When an F atom (bonded to Ti, and to Al of the surface) of intact adsorbed TiF4 on amorphous Al2O3 with 7.2 OH per nm² (coverage 0.90 per nm²) is calculated with HSE06 ΔSCF on r2SCAN+rVV10 geometries (remark: not checked against measurements; one small patch, and a learned potential made the glass; the surface is metastable, as it has a lower form; partly dissociated, with a bond stretched by over 18%; a bond of the surface opens), the F 1s XPS chemical shift referenced to the F atom bonded to Ti in the free TiF4 molecule is -2.83 eV.
When an F atom (bonded to Zr; one of 4 alike) of intact adsorbed ZrF4 on α-cristobalite SiO2(101) surface with 4.9 single silanol groups per nm² (θ = 0.61 nm⁻²) is calculated with PBEsol ΔSCF on r2SCAN+rVV10 geometries (remark: not checked against measurements), the F 1s XPS chemical shift referenced to the F atom bonded to Zr in the free ZrF4 molecule is -1.51 eV.
We ran HSE06 ΔSCF on r2SCAN+rVV10 geometries on an F atom (bonded to Mo, and to Hf of the surface; one of 3 alike) of intact adsorbed MoF6 on clean (-111)-oriented monoclinic HfO2 surface (θ = 0.76 nm⁻²) (remark: not checked against measurements; at best metastable, as a reacted form is lower) and found that its F 1s XPS chemical shift referenced to the F atom bonded to Mo in the free MoF6 molecule is -2.32 eV.